Simulation summary

KSrB12 in No. 225
functional: r2SCAN
Sr 4d PDOS at EF (states/eV/Sr atom): 0.032
B 2p PDOS at EF (states/eV/B atom): 0.12

V3Co5 in Cmmm
functional: r2SCAN
V 3d PDOS at EF (states/eV/V atom): 0.93
Co 3d PDOS at EF (states/eV/Co atom): 0.40

Rh5Ir3 in Pmm2
functional: r2SCAN
Rh 4d PDOS at EF (states/eV/Rh atom): 1.15
Ir 5d PDOS at EF (states/eV/Ir atom): 0.85

K2BaHgAs2 in No. 26
functional: r2SCAN+rVV10
Ba 5d PDOS at EF (states/eV/Ba atom): 0.003
Hg 5d PDOS at EF (states/eV/Hg atom): 0.001
As 4s PDOS at EF (states/eV/As atom): 0.00
As 4p PDOS at EF (states/eV/As atom): 0.031

Ca3Y3Ni4 in No. 38
functional: r2SCAN
Ca 3d PDOS at EF (states/eV/Ca atom): 0.47
Y 4d PDOS at EF (states/eV/Y atom): 0.79
Ni 3d PDOS at EF (states/eV/Ni atom): 0.37

CaPtSi3 in I4mm
functional: r2SCAN
Ca 3d PDOS at EF (states/eV/Ca atom): 0.14
Pt 5d PDOS at EF (states/eV/Pt atom): 0.17
Si 3p PDOS at EF (states/eV/Si atom): 0.26

NiCr3(PO4)6 in No. 1
functional: r2SCAN+U
Ni 3d PDOS at EF (states/eV/Ni atom): 0.13
Cr 3d PDOS at EF (states/eV/Cr atom): 0.60
P 3p PDOS at EF (states/eV/P atom): 0.008
O 2p PDOS at EF (states/eV/O atom): 0.18

ordered LaSe0.25S0.75 in No. 65
functional: r2SCAN+rVV10
La 5d PDOS at EF (states/eV/La atom): 0.77
La 4f PDOS at EF (states/eV/La atom): 0.19
Se 4p PDOS at EF (states/eV/Se atom): 0.065
S 3p PDOS at EF (states/eV/S atom): 0.057

SrAuBi3 in No. 31
functional: r2SCAN+rVV10
Sr 4d PDOS at EF (states/eV/Sr atom): 0.20
Au 5d PDOS at EF (states/eV/Au atom): 0.083
Bi 6s PDOS at EF (states/eV/Bi atom): 0.024
Bi 6p PDOS at EF (states/eV/Bi atom): 0.38

Hf5ZrFe6 in No. 65
functional: r2SCAN
Hf 5d PDOS at EF (states/eV/Hf atom): 0.20
Zr 4d PDOS at EF (states/eV/Zr atom): 0.21
Fe 3d PDOS at EF (states/eV/Fe atom): 0.32

Ti3Rh2Au in No. 123
functional: r2SCAN
Ti 3d PDOS at EF (states/eV/Ti atom): 0.98
Rh 4d PDOS at EF (states/eV/Rh atom): 0.43
Au 5d PDOS at EF (states/eV/Au atom): 0.11

Sc4Pt2Zn5 in No. 10
functional: r2SCAN
Sc 3d PDOS at EF (states/eV/Sc atom): 0.87
Pt 5d PDOS at EF (states/eV/Pt atom): 0.12
Zn 3d PDOS at EF (states/eV/Zn atom): 0.008